Computed values

formula; space group; case; method; energy of substitution [eV]
BaTiO3 (barium titanate); C222_1, #20; substitutional palladium impurity at the titanium site (Pd_Ti) (site 1 of 2), 1 in 6; SevenNet-0 (machine-learned potential); 8.53
LaRuSbO6; P312, #149; substitutional chromium impurity at the ruthenium site (Cr_Ru), 1 in 6; GGA-PBEsol; -2.74